First-principles data

amorphous InGaZnO4 generated with a cooling rate of 270 K/ps, O atom (neighbours Ga at 1.85 Å (which has 4 O), Zn at 1.92 Å (4 O), In at 2.09 Å (4 O); 2.61 Å from the defect) at an O vacancy (charge +1; the missing O was bonded to 2 In and 2 Zn; nearest metals Zn at 1.9 Å, In at 2.2 Å, In at 2.3 Å, Zn at 2.5 Å and Zn at 3.2 Å); LAK on r2SCAN geometries (remark: a learned potential made the glass; this form is never the stable one in HSE06); local s spin magnetization inside the PAW sphere: 0.009 electrons; p-orbital spin population in the atom's PAW sphere: 0.043 electrons